First-principles data

ordered Ta1.5Nb0.5Mo (P4/mmm, no. 123); LDA; heat of formation: -0.13 eV per atom
LaAuCo2 (R3m, no. 160); PBEsol; heat of formation: -0.14 eV per atom
W2CrFe (Fm-3m); HSE06; heat of formation: 0.42 eV per atom
NaBaAgPbSe4 (I-4, no. 82); r2SCAN+rVV10; heat of formation: -0.98 eV per atom
TiMo2SiC4 (P3m1); LDA+SOC (remark: doubtful: it includes the strain energy of another functional's geometry); heat of formation: 0.21 eV per atom
TiMo2Pt2Al3 (P4mm, no. 99); r2SCAN+SOC; heat of formation: -0.54 eV per atom
TaNbRu (Fmmm, no. 69); PBEsol; heat of formation: -0.07 eV per atom
LuScO4 (Cm, no. 8); SevenNet-0 (machine-learned potential); heat of formation: -2.90 eV per atom
Ti4RuPd (P4/mmm); PET-OMat-S (machine-learned potential); heat of formation: -0.48 eV per atom
Sc2AgGa3 (P3m1, no. 156); r2SCAN; heat of formation: -0.57 eV per atom
YN (P6_3/mmc, no. 194); SCAN+rVV10; heat of formation: -1.97 eV per atom [expt.: YN (fcc, Fm-3m): formation enthalpy = -71.5 kcal/mol (298 K)]
Fe7Al2 (P-3m1, no. 164); optB88-vdW (remark: doubtful: it includes the strain energy of another functional's geometry); heat of formation: -0.18 eV per atom